Calculated properties

Within PBEsol on r2SCAN+rVV10 geometries, perovskite SrHfO3 with 1 Hf replaced by In and 1 O by F in a supercell of 8 formula units (lowest arrangement found, stress-free, space group P1, pseudocubic axes a ≤ b ≤ c) (remark: not checked against measurements) is found to have an average indium Born charge along a of 3.72 e, a mean Born charge of indium in the b direction of 3.76 e, a mean cc component of the Born effective charge tensor of In of 3.20 e, an average oxygen Born charge along a of -2.69 e, a mean Born charge of oxygen in the b direction of -2.69 e and a mean cc component of the Born effective charge tensor of O of -2.58 e.